DFT results

When B2 C1 Si1 Zn1 in Pmn21, no. 31 (P = 1.5 GPa) is calculated with PET-OMat-S (machine-learned potential), the mean atomic volume is 12.5 Å3/atom.